| Compound | Symmetry | Case | Theory | Result |
|---|---|---|---|---|
| Fe6CoGe | R-3m | - | r2SCAN | bulk resistivity times mean free path along the axis where the product is largest 12.7 ×10⁻¹⁶ Ω m²; spin polarisation of the current 82 % |
| Ni2CrTe3 | P2_1/m | - | r2SCAN+rVV10 | elastic constant C11 42.8 GPa; elastic constant C12 21.6 GPa; elastic constant C13 21.5 GPa; elastic constant C22 86.1 GPa; elastic constant C23 20.3 GPa; elastic constant C33 74.8 GPa |
| La5MgCo2 | Immm | - | r2SCAN | La 5d projected DOS at the Fermi level (states/eV per La atom) 0.93; La 4f projected DOS at the Fermi level (states/eV per La atom) 0.096; Co 3d projected DOS at the Fermi level (states/eV per Co atom) 0.38 |
| Rh6Sn4B | P63/mmc | 119Sn Mössbauer spectrum | r2SCAN | average Mössbauer isomer shift (IS) referenced to CaSnO3 or SnO2 1.69 mm/s |
| RbKCoBr4 | P2_1/m | - | r2SCAN+U+rVV10 | electron effective mass at 11° from the c axis 16 m_0 |
| Zr6FeCu | I4/mmm | - | r2SCAN | shear modulus of elasticity 46.0 GPa; Young's modulus E 121 GPa; Poisson ratio (ν) 0.31; density 6.95 g/cm³; bulk modulus 106 GPa; universal anisotropy index (5G_V/GR + KV/KR − 6) 0.23 |
| Hg2BeTe3 | Cmc21 | - | r2SCAN+rVV10 | VB1–VB2 splitting 0.01 eV |
| Mg3In3Sn2 | Pmmm | - | r2SCAN | total DOS at the Fermi energy calculated with SOC 0.40 per eV per atom |
| LaPd6Au6 | Immm | - | r2SCAN | ħω_p 4.22 eV; RMS Fermi velocity 5.31 ×10⁵ m/s; ρλ 15.8 ×10⁻¹⁶ Ω m²; minimum unscreened plasma frequency 4.04 eV; maximum plasma frequency 4.45 eV; product of bulk resistivity and mean free path (ρ0λ) along the optimal axis 13.9 ×10⁻¹⁶ Ω m² |
| Rb3AgHg2F9 | P-3m1 | - | HSE06 | max abs(m) in Ag atomic spheres 0.52 μB |
| Na2SrVCl6 | R3 | - | HSE06 | max abs(m) in V atomic spheres 2.53 μB |
| ordered Rb0.75Na0.25F | I4/mmm | - | r2SCAN | electron band mass 0.51 m_0 |